In$_2$O$_3$ (amorphous), In atom (bonded to 4 O; 3.84 Å from the defect) at an O vacancy (charge +2; the missing O was bonded to 3 In; nearest metals In at 2.4 Å, In at 2.6 Å, In at 2.8 Å, In at 3.8 Å and In at 3.9 Å); LAK on r²SCAN geometries (remark: such values missed their lab check, which had only other elements; a learned potential made the glass); ¹¹⁵In quadrupolar coupling constant C_Q -235 MHz
amorphous In-Ga-Zn oxide (In:Ga:Zn = 1:3:2), In atom (bonded to 5 O at 2.06 to 2.23 Å), defect-free, quenched sample 3; LAK on r²SCAN geometries (remark: such values missed their lab check, which had only other elements; a learned potential made the glass; the sign means little, as η is near 1); ¹¹⁵In quadrupolar coupling constant C_Q -256 MHz
amorphous In-Zn oxide (In:Zn = 2:1), In atom (bonded to 6 O at 2.15 to 2.28 Å), defect-free, quenched sample 2; r²SCAN (remark: such values missed their lab check, which had only other elements; a learned potential made the glass); ¹¹⁵In quadrupolar coupling constant C_Q 93 MHz; η$_Q$ 0.71
a-InGaZnO$_4$ at a low density of 5.24 g/cm³, In atom (bonded to 5 O at 2.00 to 2.65 Å), quenched sample no. 8, free of defects; r²SCAN with semicore states (remark: such values missed their lab check, which had only other elements; a learned potential made the glass); ¹¹⁵In quadrupolar coupling constant C_Q -375 MHz
amorphous indium gallium zinc oxide with an atomic ratio of In:Ga:Zn = 5:1:3, In atom (bonded to 5 O; 3.77 Å from the defect) at interstitial H (charge -1; as H on metal; nearest metals Zn at 1.7 Å, Ga at 1.7 Å, Zn at 2.8 Å, Zn at 2.9 Å and Ga at 3.1 Å); LAK on r²SCAN geometries (remark: such values missed their lab check, which had only other elements; a learned potential made the glass; usually not the lowest form at this charge; includes a lasting rearrangement of the glass); ¹¹⁵In quadrupolar coupling constant C_Q -403 MHz
amorphous indium gallium zinc oxide with an atomic ratio of In:Ga:Zn = 4:1:1, In atom (bonded to 5 O; to 6 O without the defect; 2.43 Å from the defect) at an O vacancy holding one H (charge +1; as H on metal; the missing O was bonded to 2 In and 2 Ga; nearest metals Ga at 1.8 Å, Ga at 2.0 Å, In at 2.3 Å, In at 2.4 Å and Ga at 3.4 Å); LAK on r²SCAN geometries (remark: such values missed their lab check, which had only other elements; a learned potential made the glass); ¹¹⁵In quadrupolar coupling constant C_Q 229 MHz
amorphous indium gallium zinc oxide with an atomic ratio of In:Ga:Zn = 4:2:3, In atom (bonded to 5 O at 2.10 to 2.27 Å), quenched sample no. 1, free of defects; r²SCAN (remark: such values missed their lab check, which had only other elements; a learned potential made the glass); ¹¹⁵In quadrupolar coupling constant C_Q -155 MHz; η$_Q$ 0.32
amorphous indium gallium zinc oxide with an atomic ratio of In:Ga:Zn = 2:1:1, In atom (bonded to 6 O at 2.12 to 2.24 Å), quenched sample no. 1, free of defects; r²SCAN (remark: such values missed their lab check, which had only other elements; a learned potential made the glass); ¹¹⁵In quadrupolar coupling constant C_Q 122 MHz; η$_Q$ 0.12
amorphous In-Ga oxide (In:Ga = 2:1), In atom (with a share of the trapped electrons; neighbours O at 2.15, 2.23, 2.24, 2.27 and 2.31 Å; nearest metal In at 2.79 Å; 1.99 Å from the defect) at an O vacancy (charge 0; the missing O was bonded to 3 In and 1 Ga; nearest metals In at 1.7 Å, In at 2.0 Å, Ga at 2.2 Å, In at 2.7 Å and Ga at 3.3 Å); LAK on r²SCAN geometries (remark: such values missed their lab check, which had only other elements; a learned potential made the glass; includes a lasting rearrangement of the glass); ¹¹⁵In quadrupolar coupling constant C_Q -135 MHz; η$_Q$ 0.49
amorphous In-Zn-O with In:Zn = 5:1, In atom (bonded to 6 O at 2.09 to 2.42 Å), quenched sample no. 1, free of defects; r²SCAN (remark: such values missed their lab check, which had only other elements; a learned potential made the glass; the sign means little, as η is near 1); ¹¹⁵In quadrupolar coupling constant C_Q 111 MHz; η$_Q$ 0.92
amorphous indium gallium zinc oxide with an atomic ratio of In:Ga:Zn = 1:2:1, In atom (bonded to 5 O; to 6 O without the defect; 3.79 Å from the defect) at an O vacancy (charge 0; the missing O was bonded to 3 In and 1 Ga; nearest metals In at 1.3 Å, Ga at 2.0 Å, In at 2.4 Å, In at 2.5 Å and Zn at 3.1 Å); LAK on r²SCAN geometries (remark: such values missed their lab check, which had only other elements; a learned potential made the glass); ¹¹⁵In quadrupolar coupling constant C_Q -232 MHz
amorphous In-Ga-O with In:Ga = 1:1, In atom (bonded to 6 O at 2.10 to 2.48 Å), quenched sample no. 3, free of defects; r²SCAN (remark: such values missed their lab check, which had only other elements; a learned potential made the glass; the sign means little, as η is near 1); ¹¹⁵In quadrupolar coupling constant C_Q -183 MHz; η$_Q$ 0.91
amorphous indium gallium zinc oxide with an atomic ratio of In:Ga:Zn = 2:2:1, In atom (bonded to 7 O; to 6 O without the defect; 2.89 Å from the defect) at interstitial H (charge -1; as a hydroxyl; nearest metals Ga at 2.7 Å, Zn at 2.7 Å, In at 2.9 Å, In at 2.9 Å and In at 3.1 Å); LAK on r²SCAN geometries (remark: such values missed their lab check, which had only other elements; a learned potential made the glass; metals trap two of the electrons, and in HSE06 such forms are almost never as stable as charge +1); ¹¹⁵In quadrupolar coupling constant C_Q -138 MHz
amorphous In-Ga-O with In:Ga = 3:1, In atom (bonded to 5 O at 2.09 to 2.25 Å), quenched sample no. 1, free of defects; r²SCAN (remark: such values missed their lab check, which had only other elements; a learned potential made the glass); ¹¹⁵In quadrupolar coupling constant C_Q 175 MHz; η$_Q$ 0.62
amorphous In-Ga-Zn oxide (In:Ga:Zn = 10:1:1), In atom (neighbours O at 2.08, 2.12, 2.18 and 2.31 Å; H at 1.80 Å; nearest metal In at 3.17 Å; 1.8 Å from the defect) at an O vacancy holding one H (charge -1; as H on metal; the missing O was bonded to 4 In; nearest metals In at 2.2 Å, In at 2.4 Å, In at 2.5 Å, In at 2.6 Å and In at 2.6 Å); HSE06 on r²SCAN geometries (remark: such values missed their lab check, which had only other elements; a learned potential made the glass; it may ionize in a larger cell; metals trap two of the electrons, and in HSE06 such forms are almost never as stable as charge +1); ¹¹⁵In quadrupolar coupling constant C_Q -223 MHz; η$_Q$ 0.15
amorphous indium gallium zinc oxide with an atomic ratio of In:Ga:Zn = 1:1:2, In atom (bonded to 6 O; 3.68 Å from the defect) at an O vacancy holding one H (charge -1; as H on metal; the missing O was bonded to 1 In, 1 Ga and 2 Zn; nearest metals Zn at 2.1 Å, In at 2.3 Å, Zn at 2.3 Å, Ga at 2.5 Å and Ga at 3.4 Å); LAK on r²SCAN geometries (remark: such values missed their lab check, which had only other elements; a learned potential made the glass; metals trap two of the electrons, and in HSE06 such forms are almost never as stable as charge +1; includes a lasting rearrangement of the glass); ¹¹⁵In quadrupolar coupling constant C_Q 181 MHz